1. Mg2Ni3O8 (P63mc, no. 186), temperature: 300, bands: hse06, doping: 19: Boltzmann transport with scattering in proportion to the density of states (r2SCAN's bands fitted to HSE06's, with spin-orbit coupling) thermopower at n = 10¹⁹ cm⁻³ and T = 300 K with a scattering rate proportional to the density of states -351 uV/K, Seebeck coefficient at 300 K and a hole concentration of 10¹⁹ cm⁻³ (scattering rate proportional to the DOS) 448 uV/K
2. Ti6Sn7O26 (P21, no. 4): r2SCAN E_f -2.52 eV per atom
3. LuCu6Ta7O22 (C2, no. 5): Boltzmann equation in r2SCAN+U κ_C/(κ_P + κ_C) at T = 300 K (r2SCAN+U phonon BTE) 30.21 %, κ_lat anisotropy ratio (max/min) at 300 K from BTE calculations using r2SCAN with a Hubbard U correction 1.41, κ_lat along the lowest-conductivity axis (T = 300 K, BTE, r²SCAN+U) 1.92 W/(m·K), mean fractional phonon linewidth ⟨Γ/ω⟩ at T = 300 K from r²SCAN+U 3.1 %, r2SCAN+U direction-averaged lattice thermal conductivity κ_L at 300 K 2.21 W/(m·K)
4. K14TlY10Sc5S30 (C2/m, no. 12), gap: HSE06, wavelength: 193, period: 100, width: 28, height: 150: Meep, on r2SCAN with the gap of HSE06 extinction ratio of the wire grid at 193 nm 42.2 dB, wire-grid transmission for the passed polarisation at 193 nm 33 %
5. AgScSe2 (R-3m, no. 166): r2SCAN cell volume per atom 22.0 Å3/atom
6. V3CoBe3B2(20-21) surface (P-62m, no. 189), spin-paired calculation: r2SCAN surface energy per unit area 3.17 J m⁻²
7. HfSnO4 (Cmmm, no. 65), temperature: 300, grain: 20: HSE06 largest principal value of the lattice thermal conductivity tensor at 300 K (HSE06, phonon BTE) 47.85 W/(m·K), mean phonon thermal conductivity κ_ph at 300 K for isotopically pure material (Boltzmann transport, HSE06) 34.32 W/(m·K), HSE06-BTE ratio of four-phonon to total scattering for heat-conducting modes at T = 300 K 3.5 %, Λ at κ_cum/κ_L = 0.5 (HSE06 phonon BTE, 300 K) 77.4 nm, κ_ph(300 K) along a from HSE06 Boltzmann transport calculations 25.49 W/(m·K), HSE06 phonon thermal conductivity in the b direction at 300 K from Boltzmann transport theory 27.70 W/(m·K)
8. YInO2F2 (P21): r2SCAN ρ_calc 5.41 g/cm3, energy above the lowest-energy combination of other phases 107 meV per atom, E_coh 5.54 eV per atom